Simulation summary

GLLB-SC gives LiH3N3C3Se3Cl in #160 (at 2 GPa) a calculated E_gap of 1.9 eV.

r2SCAN+D3(BJ) predicts that C12H4F4At2O2 in #2 has a formation energy of -0.4 eV/atom.

r2SCAN+rVV10 gives Sr2In2Se5 in #46 (remark: doubtful: it includes the strain energy of another functional's geometry) a formation energy of -1.4 eV/atom.

GGA-PBEsol gives Mg2SnCdSe4 in #12 (+1.5% biaxial strain in the (010) plane) an E_strained − E_unstrained of 3.346 meV/atom and a mean in-plane stress σ_∥ (positive = tensile) of 1.630 GPa.

HSE gives CaCu2O3 in #59 (+1.5% uniaxial strain along [100]) a density of states within about 0.4 eV of the Fermi energy of 0.202 states/eV per atom, an E_strained − E_unstrained of 1.360 meV/atom and a stress along the uniaxial loading direction (positive for tension) of 2.373 GPa.

r2SCAN+D3(BJ) gives MnPtO4 in C2/m (remark: doubtful) an orientationally averaged effective hole mass (harmonic average) of 1.768 mₑ.

HSE06+D3(BJ) predicts that AsS in #194 has a density of states within about 0.2 eV of the Fermi energy of 0.380 states/eV per atom and an average v_F of 10.84 10⁵ m/s.

optB88-vdW predicts that ZrSeTe in #156 (+2.4% biaxial strain in the (0001) plane) has a density of states within about 0.2 eV of the Fermi energy of 0.190 states/eV per atom.

r2SCAN+SOC predicts that ZnWN2 in #194 has an orientationally averaged effective hole mass (harmonic average) of 0.666 mₑ.

PET-OMat-S+D3(BJ) (machine-learned potential) predicts that CdMg2Zn2SeTe4 in Cm has a compression modulus of 43 GPa.

DFT-LDA gives MnPtNiIn in #216 (at 4 GPa) a density of states within about 0.2 eV of the Fermi energy of 0.601 states/eV per atom, an average v_F of 5.136 10⁵ m/s, a spin polarization near the Fermi level of -27.94 % and a largest atomic spin magnetic moment of 3.427 μB.

GGA-PBEsol gives PuIr3B2 in #191 (+2.4% biaxial strain in the (0001) plane) a lowest optical phonon frequency at Γ (imaginary shown as negative) of 81.60 cm-1.

GGA-PBEsol predicts that CsRbNbCl4Br2 in #119 has a cell volume per atom of 30 Å³/atom.

GGA-PBEsol gives Co2NiAl2 in #160 a density of states within about 0.2 eV of the Fermi energy of 0.928 states/eV per atom, a spin polarization near the Fermi level of -54.07 %, a G_Hill of 78.53 GPa, a polycrystalline Young's modulus (Hill) of 206.1 GPa, a C11 of 338.8 GPa and a C12 of 128.2 GPa.

GGA-PBEsol predicts that CaAuIn in #62 has a density of states within about 0.4 eV of the Fermi energy of 0.452 states/eV per atom.

HSE predicts that Al7P4Sb3 in #146 (-2% biaxial strain in the (11-20) plane) has a cell parameter along the c axis of 9.776 Å, a density of 3.466 g/cc, an average distance from each atom to its closest neighbor of 2.412 Å, a shortest Sb–neighbor distance in the first coordination shell of 2.599 Å, a first-shell Sb bond distance (max.) of 2.643 Å and an ε_zz (z normal to the (11-20) plane) of 1.361 %.

GGA-PBEsol predicts that Ru2Sb3 in #167 has a lowest optical phonon frequency at Γ (imaginary shown as negative) of 53.75 cm-1.

MACE-MPA-0 (machine-learned potential) gives In5GaP2As4 in #99 (at 4.5 GPa) a cell volume per atom of 21 Å³/atom.

r²SCAN gives NiCu6Al7 in #10 a cell volume per atom of 13 Å³/atom.

HSE gives gamma′-TaCo3 (+3% uniaxial strain along [111]) a calculated E_gap of 0.0 eV.

PET-OMat-S (machine-learned potential) gives Ta2Mo5 in R-3m a cell volume per atom of 16 Å³/atom.

PET-OMat-S (machine-learned potential) gives IrGe4 in #152 (-1.5% biaxial strain in the (0001) plane) an E_strained − E_unstrained of 5.698 meV/atom and a mean in-plane stress σ_∥ (positive = tensile) of -3.477 GPa.

r²SCAN gives Mn2OsSi in F-43m a density of states within about 0.2 eV of the Fermi energy of 0.623 states/eV per atom, an average v_F of 3.129 10⁵ m/s, a spin polarization near the Fermi level of -36.67 % and a largest atomic spin magnetic moment of 3.567 μB.

HSE gives thortveitite-type Mg2As2O7 a calculated E_gap of 5.4 eV.